Computed values

La₂BiO₂ (No. 139) / r²SCAN / net spin moment: 0.0 μB per atom
Sr3Al2O6 (C2/c) / HSE06 / calculated minimum vertical gap between the valence and conduction bands: 4.56 eV; vs experimental value: Sr3Al2O6 (Pa-3): band gap 6.3 eV
HfP₂S₆(110) surface (No. 43) / r²SCAN / VBM depth below vacuum: 6.2 eV
MgHgSe₂ (No. 122) / r2SCAN+rVV10 / mean atomic volume: 27 A^3/atom
Cu₂InAlSe₃S(11-1) surface (No. 1) / r²SCAN / surface formation energy: 0.5 J/m^2
HfZr₂Ni (No. 63) / r²SCAN / B0: 112 GPa
In2SnSe (I-42d) / HSE06 / calculated minimum vertical gap between the valence and conduction bands: 0.13 eV / calculated band gap in the presence of spin-orbit coupling: 0.00 eV
K₃TaTe₄ (No. 217) / r2SCAN+rVV10 / mean atomic volume: 38 A^3/atom